Ac2SH4 (space group R-3m, No. 166)
functional: PBEsol
elastic constant C13: 33.75 GPa
elastic constant C33: 119.5 GPa
elastic constant C44: 29.27 GPa
Poisson's ratio (Hill average): 0.260
longitudinal speed of sound in a polycrystal: 4.128 km/s
transverse speed of sound in a polycrystal: 2.352 km/s

Mo2Ag2NiAl3 (space group P4mm, No. 99)
functional: PBEsol
elastic constant C13: 110.3 GPa
elastic constant C33: 234.8 GPa
elastic constant C44: 73.24 GPa
largest spin moment on one atom: 0.483 μB
Poisson's ratio (Hill average): 0.327
longitudinal speed of sound in a polycrystal: 5.620 km/s

YTiPt2 (space group P4/mmm), on the lattice of YHfPt2
functional: r2SCAN
elastic constant C13: 85.72 GPa
elastic constant C33: 181.6 GPa
elastic constant C44: 19.55 GPa
Poisson's ratio (Hill average): 0.378
longitudinal speed of sound in a polycrystal: 3.576 km/s
transverse speed of sound in a polycrystal: 1.584 km/s

Al5Pt4Mn (space group P4/mmm, No. 123)
functional: PBEsol
elastic constant C13: 174.7 GPa
elastic constant C33: 201.1 GPa
elastic constant C44: 85.62 GPa
largest spin moment on one atom: 2.069 μB
Poisson's ratio (Hill average): 0.415

SrTe3 (space group P-421m, No. 113)
functional: r2SCAN
elastic constant C13: 13.48 GPa
elastic constant C33: 55.51 GPa
elastic constant C44: 16.04 GPa
Poisson's ratio (Hill average): 0.252
longitudinal speed of sound in a polycrystal: 3.035 km/s
transverse speed of sound in a polycrystal: 1.747 km/s

MnGaAl (space group P42/mmc, No. 131)
functional: BEEF-vdW
elastic constant C13: 46.98 GPa
elastic constant C33: 281.6 GPa
elastic constant C44: 69.74 GPa
largest spin moment on one atom: 1.710 μB
Poisson's ratio (Hill average): 0.222
longitudinal speed of sound in a polycrystal: 6.009 km/s

ZrCdAl2 (space group P4/mmm), on the lattice of ZrGaAl2
functional: r2SCAN
elastic constant C13: 77.75 GPa
elastic constant C33: 239.4 GPa
elastic constant C44: 85.61 GPa
Poisson's ratio (Hill average): 0.243
longitudinal speed of sound in a polycrystal: 6.469 km/s
transverse speed of sound in a polycrystal: 3.768 km/s

Mg2Cd2SSe3 (space group P3m1, No. 156)
functional: PBEsol
elastic constant C13: 38.07 GPa
elastic constant C33: 78.71 GPa
elastic constant C44: 13.67 GPa
Poisson's ratio (Hill average): 0.366
longitudinal speed of sound in a polycrystal: 4.113 km/s
transverse speed of sound in a polycrystal: 1.888 km/s

Au2PdIn (space group I4/mmm, No. 139)
functional: PBEsol
elastic constant C13: 129.6 GPa
elastic constant C33: 166.0 GPa
elastic constant C44: 25.43 GPa
Poisson's ratio (Hill average): 0.417

BaAg2 (space group P6/mmm, No. 191)
functional: PBEsol
elastic constant C13: 27.01 GPa
elastic constant C33: 38.00 GPa
elastic constant C44: 19.70 GPa
Poisson's ratio (Hill average): 0.311
longitudinal speed of sound in a polycrystal: 2.979 km/s
transverse speed of sound in a polycrystal: 1.559 km/s

MnPtPd2 (space group P4/mmm, No. 123)
functional: r2SCAN
elastic constant C13: 152.9 GPa
elastic constant C33: 244.9 GPa
elastic constant C44: 100.2 GPa
largest spin moment on one atom: 4.239 μB
orbital moment of the most magnetic element: 0.013 μB
Poisson's ratio (Hill average): 0.326

FeCo2Al4 (space group I4/mmm)
functional: PBEsol
elastic constant C13: 105.4 GPa
elastic constant C33: 252.0 GPa
elastic constant C44: 116.4 GPa
largest spin moment on one atom: 0.108 μB
Poisson's ratio (Hill average): 0.236
longitudinal speed of sound in a polycrystal: 7.550 km/s

SrAg2 (space group P6/mmm, No. 191)
functional: r2SCAN
elastic constant C13: 26.86 GPa
elastic constant C33: 43.11 GPa
elastic constant C44: 19.00 GPa
Poisson's ratio (Hill average): 0.324
longitudinal speed of sound in a polycrystal: 3.215 km/s
transverse speed of sound in a polycrystal: 1.641 km/s

CsNa2As (space group R-3m)
functional: r2SCAN
elastic constant C13: 0.95 GPa
elastic constant C33: 17.05 GPa
elastic constant C44: 4.70 GPa
Poisson's ratio (Hill average): 0.213
longitudinal speed of sound in a polycrystal: 2.914 km/s
transverse speed of sound in a polycrystal: 1.760 km/s

bismuth niobate (BiNbO4) (space group I41/amd, No. 141)
functional: PBEsol
elastic constant C13: 86.38 GPa
elastic constant C33: 239.6 GPa
elastic constant C44: 25.79 GPa
Poisson's ratio (Hill average): 0.373
longitudinal speed of sound in a polycrystal: 5.069 km/s
transverse speed of sound in a polycrystal: 2.281 km/s

VPd6In (space group P4/mmm)
functional: r2SCAN
elastic constant C13: 140.5 GPa
elastic constant C33: 217.8 GPa
elastic constant C44: 87.46 GPa
largest spin moment on one atom: 1.514 μB
Poisson's ratio (Hill average): 0.331
longitudinal speed of sound in a polycrystal: 4.842 km/s

Sc2SbTe (space group R-3m, No. 166)
functional: PBEsol
elastic constant C13: 53.22 GPa
elastic constant C33: 100.2 GPa
elastic constant C44: 57.44 GPa
Poisson's ratio (Hill average): 0.266
longitudinal speed of sound in a polycrystal: 4.592 km/s
transverse speed of sound in a polycrystal: 2.592 km/s

CrPd5Cu2 (space group I4/mmm, No. 139), on the lattice of CrNi5Cu2
functional: PBEsol
elastic constant C13: 502.1 GPa
elastic constant C33: 655.3 GPa
elastic constant C44: 258.1 GPa
largest spin moment on one atom: 1.812 μB
Poisson's ratio (Hill average): 0.359
longitudinal speed of sound in a polycrystal: 7.617 km/s

InB4N5 (space group I-4, No. 82)
functional: r2SCAN
elastic constant C13: 191.4 GPa
elastic constant C33: 563.0 GPa
elastic constant C44: 257.6 GPa
Poisson's ratio (Hill average): 0.212
longitudinal speed of sound in a polycrystal: 10.79 km/s
transverse speed of sound in a polycrystal: 6.522 km/s

AlGaWO6 (space group P-31c, No. 163)
functional: r2SCAN
elastic constant C13: 132.0 GPa
elastic constant C33: 322.2 GPa
elastic constant C44: 116.2 GPa
Poisson's ratio (Hill average): 0.277
longitudinal speed of sound in a polycrystal: 7.312 km/s
transverse speed of sound in a polycrystal: 4.060 km/s

1T-palladium diselenide
functional: optPBE-vdW
elastic constant C13: 35.35 GPa
elastic constant C33: 53.99 GPa
elastic constant C44: 10.14 GPa
Poisson's ratio (Hill average): 0.343
longitudinal speed of sound in a polycrystal: 3.374 km/s
transverse speed of sound in a polycrystal: 1.648 km/s

Mn2PtNiN (space group P4/mmm, No. 123), at 10 GPa
functional: r2SCAN
elastic constant C13: 158.9 GPa
elastic constant C33: 458.7 GPa
elastic constant C44: 95.56 GPa
largest spin moment on one atom: 3.375 μB
Poisson's ratio (Hill average): 0.293
longitudinal speed of sound in a polycrystal: 5.887 km/s

LiZn2AlSe4 (space group I-4)
functional: HSE06
elastic constant C13: 40.86 GPa
elastic constant C33: 74.13 GPa
elastic constant C44: 32.33 GPa
Poisson's ratio (Hill average): 0.294
longitudinal speed of sound in a polycrystal: 4.423 km/s
transverse speed of sound in a polycrystal: 2.388 km/s

CeNF (space group R-3m, No. 166)
functional: PBEsol
elastic constant C13: 90.56 GPa
elastic constant C33: 189.9 GPa
elastic constant C44: 68.45 GPa
Poisson's ratio (Hill average): 0.297
longitudinal speed of sound in a polycrystal: 5.656 km/s
transverse speed of sound in a polycrystal: 3.037 km/s